DFT results

Within PBE+D3(BJ), the point defect V_Pt⁰ (next to 6 Se) in Pt3SSe3Te2 (P3m1) (cell size N_atoms = 36) is found to have a density of states within about 0.4 eV of the Fermi energy of 0.380 states/eV per atom.

BiMn2SbSe4I2 (Cm) was studied in SCAN (remark: doubtful: it includes the strain energy of another functional's geometry), where its formation energy equals -0.58 eV/atom.

an AlGaNAs(11-20) slab (R3m) (t_film = 5.3 Å) was studied in PBE, where its surface energy σ equals 0.37 J/m2.

Ag2ScMg (P4/mmm) was studied in PET-MAD-S 1.6 (machine-learned potential), where its mixing enthalpy with respect to Pm-3m ScAg and Pm-3m MgAg equals 46.72 meV/atom.

Within PBEsol, a WNb2(001) slab (Fmmm) (t_film = 13.7 Å) is found to have an electron work function of 4.57 eV.

Within LDA, a sheet of TaMoS4 (Pm) (2 layers) is found to have an electron work function of 6.24 eV.

Within PET-OMAD-S (machine-learned potential), Ga2Ta3 (P4/mbm) is found to have a formation energy of -0.33 eV/atom.

Within SevenNet-l3i5 (machine-learned potential), ordered Rb0.25Na0.75O3 (I-42m) is found to have an atomic volume of 14.4 Å^3/atom.

Within HSE06@PBE, a sheet of BiSbSeS2 is found to have a VBM depth below vacuum of 6.11 eV.

Within WC, the (100) surface of TiSi (Cmmm) (5.5 Å film) is found to have a surface energy σ of 1.89 J/m2.

Within LDA, rock-salt HfC (Fm-3m) is found to have an atomic volume of 12.0 Å^3/atom.

Within PBEsol, an ordered Cs0.5Na1.5O(100) slab (C2/m) (t_film = 20.1 Å) is found to have a calculated smallest valence-to-conduction band gap at the same k-point of 1.348 eV.